First-principles data

| Crystal | Symmetry | Theory | Result |
|---|---|---|---|
| rhombohedral BaSrBiTaO₆ | R3 | r2SCAN+D3(BJ)-ATM | calculated bandgap energy 3.00 eV |
| trigonal Co₃Ag₂Ni₃ | P3m1 | EAM (force field) | mean atomic volume 12.8 Å³/atom |